Computed values

| Formula | Space group | System | Functional | Remark | Result |
|---|---|---|---|---|---|
| wurtzite GaN | P63mc, hexagonal | Li_Ga–Si_Ga center, charge +1, spin 1, about C1 symmetry, nucleus: N with 3 Ga at 1.94 to 1.95 Å and 1 Li at 2.31 Å, with the most spin, mean of 2 alike | DD-PBE0 on HSE06 geometries | - | ¹⁴N Fermi contact hyperfine constant 11.7 MHz; nitrogen-14 anisotropic hyperfine parameter (A∥ − a)/2 16.7 MHz; ¹⁴N nuclear quadrupole coupling constant 3.91 MHz; ∫(ρ↑ − ρ↓) dV over the atom's Voronoi cell 0.717 electrons |
| wurtzite AlN | P63mc, hexagonal | Ge_Al–Ge_Al center, charge +1, spin 1/2, about Cs symmetry, nucleus: N with 3 Al at 1.90 to 1.91 Å and 1 Ge at 1.94 Å, 1.94 Å from the atom with the most spin, mean of 2 alike | DD-PBE0 on HSE06 geometries | this charge is never the stable one | ¹⁴N Fermi contact hyperfine constant 36.7 MHz; nitrogen-14 anisotropic hyperfine parameter (A∥ − a)/2 2.98 MHz; ¹⁴N nuclear quadrupole coupling constant 1.69 MHz; ∫(ρ↑ − ρ↓) dV over the atom's Voronoi cell 0.067 electrons |
| h-BN | - | Be_B–C_N center, at the measured lattice, charge 0, spin 1, about C2v symmetry, nucleus: N with 3 B at 1.44 to 1.46 Å, 2.4 Å from the atom with the most spin, mean of 2 alike | HSE06 | the ground state is unsure | ¹⁴N Fermi contact hyperfine constant 7.03 MHz; nitrogen-14 anisotropic hyperfine parameter (A∥ − a)/2 -1.19 MHz; ¹⁴N nuclear quadrupole coupling constant 0.21 MHz; EFG asymmetry parameter η 0.55; ∫(ρ↑ − ρ↓) dV over the atom's Voronoi cell 0.074 electrons; integrated s spin density inside the atomic PAW sphere 0.006 electrons |
| beta-Si3N4 | - | C_Si–Mg_Si center, charge -1, spin 1/2, about C1 symmetry, nucleus: N with 2 Si at 1.70 Å, with the most spin | PBEsol on HSE06 geometries | - | ¹⁴N Fermi contact hyperfine constant 20.1 MHz; nitrogen-14 anisotropic hyperfine parameter (A∥ − a)/2 26.3 MHz; ¹⁴N nuclear quadrupole coupling constant 3.38 MHz; ∫(ρ↑ − ρ↓) dV over the atom's Voronoi cell 0.546 electrons |
| MgO | Fm-3m, cubic | N_O–Na_Mg center, charge 0, spin 1, about C2v symmetry, nucleus: N with 5 Mg at 2.19 to 2.22 Å and 1 Na at 2.24 Å, part of the defect and with the most spin | DD-PBE0 on HSE06 geometries | - | ¹⁴N Fermi contact hyperfine constant 10.3 MHz; nitrogen-14 anisotropic hyperfine parameter (A∥ − a)/2 -20.0 MHz; ¹⁴N nuclear quadrupole coupling constant -7.55 MHz; ∫(ρ↑ − ρ↓) dV over the atom's Voronoi cell 1.629 electrons |